First-principles data

crystal	space group	case	theory	result	expt.
chalcopyrite silver thioaluminate	-	-	r2SCAN	shear modulus (Hill average) 20.51 GPa; Young's modulus (Hill average) 56.12 GPa; energy relative to the Ama2 structure -112.7 meV/atom; Poisson's ratio (Hill average) 0.368; longitudinal speed of sound in a polycrystal 5.018 km/s	-
SrV2O6	P-31m	-	MACE-MPA-0 (machine-learned potential)	shear modulus (Hill average) 39.76 GPa; Young's modulus (Hill average) 104.5 GPa; elastic constant C11 202.3 GPa; elastic constant C12 96.85 GPa; elastic constant C13 45.19 GPa; elastic constant C33 116.1 GPa	-
K2NiF4-type calcium orthosilicate	-	-	PBEsol	shear modulus (Hill average) 107.2 GPa; Young's modulus (Hill average) 264.9 GPa; elastic constant C11 283.6 GPa; elastic constant C12 92.30 GPa; elastic constant C13 109.8 GPa	Ca2SiO4 (phase not stated): Young's modulus 140 GPa
Eu3SnSeTe3	R3m	-	MACE-MPA-0 (machine-learned potential)	shear modulus (Hill average) 22.68 GPa; Young's modulus (Hill average) 57.09 GPa; elastic constant C11 67.82 GPa; elastic constant C12 20.61 GPa; elastic constant C13 29.78 GPa; elastic constant C33 58.29 GPa	-
In<sub>2</sub>TiFCl<sub>4</sub>	#123	-	SevenNet-l3i5 (machine-learned potential)	shear modulus (Hill average) 9.48 GPa; Young's modulus (Hill average) 24.39 GPa; elastic constant C11 24.83 GPa; elastic constant C12 6.29 GPa; elastic constant C13 14.78 GPa; elastic constant C33 80.89 GPa	-
CsCuSe	#194	cell parameters taken from TlCuSe	BEEF-vdW	shear modulus (Hill average) 29.88 GPa; Young's modulus (Hill average) 76.83 GPa; elastic constant C11 104.2 GPa; elastic constant C12 43.64 GPa; elastic constant C13 41.09 GPa	-
TaCu	#221	-	PET-OMat-S (machine-learned potential)	shear modulus (Hill average) 25.21 GPa; Young's modulus (Hill average) 72.34 GPa; elastic constant C11 188.4 GPa; elastic constant C12 183.5 GPa; elastic constant C44 72.70 GPa; Poisson's ratio (Hill average) 0.435	-
TlCuF3	Pm-3m	-	MACE-MPA-0 (machine-learned potential)	shear modulus (Hill average) 22.27 GPa; Young's modulus (Hill average) 60.17 GPa; elastic constant C11 87.42 GPa; elastic constant C12 57.09 GPa; elastic constant C44 28.82 GPa; Poisson's ratio (Hill average) 0.351	-
SiP<sub>2</sub>O<sub>7</sub> (silicon diphosphate)	#176	-	PBEsol	shear modulus (Hill average) 68.80 GPa; Young's modulus (Hill average) 162.6 GPa; elastic constant C11 165.5 GPa; elastic constant C12 -7.89 GPa; elastic constant C13 48.30 GPa	-
W<sub>2</sub>Ag	#69	-	EAM (force field)	shear modulus (Hill average) 82.63 GPa; Young's modulus (Hill average) 218.2 GPa; Poisson's ratio (Hill average) 0.321; longitudinal speed of sound in a polycrystal 4.473 km/s; transverse speed of sound in a polycrystal 2.299 km/s; elastic Debye temperature 299.1 K	-
Ni3Au4	I4/mmm	-	PET-OMat-S (machine-learned potential)	shear modulus (Hill average) 29.32 GPa; Young's modulus (Hill average) 82.70 GPa; elastic constant C11 173.4 GPa; elastic constant C12 139.3 GPa; elastic constant C13 148.9 GPa; elastic constant C33 162.5 GPa	-
TaCoGe2	P4/nmm	on the lattice of HfCoGe2	SevenNet-0 (machine-learned potential)	shear modulus (Hill average) 43.58 GPa; Young's modulus (Hill average) 118.8 GPa; elastic constant C11 179.0 GPa; elastic constant C12 136.5 GPa; elastic constant C13 119.5 GPa; elastic constant C33 188.9 GPa	-